AlCu (space group R-3m), (10-10) surface, 5.6 Å film by revPBE (remark: doubtful: it includes the strain energy of another functional's geometry) => surface energy γ 1.18 J m⁻²